Calculated properties

formula, symmetry, case, method, remark, result
ordered Mg0.75Cd1.25Si, "P-43m, No. 215", -, WC, doubtful: it includes the strain energy of another functional's geometry, "E_mix (ref. Mg2Si and Cd2Si, both Fm-3m) -26.13 meV per atom"
Hf3Ti2In3, P63/mcm, "neutral In vacancy, 32-atom cell", rev-vdW-DF2, -, DOS near E_F (about ±0.4 eV) 1.118 states/eV per atom